Computed values

compound  symmetry  theory  D(E) averaged from about 0.4 eV below to about 0.4 eV above EF [states/eV per atom]
MoWSi₄C₆  #156  HSE  0.213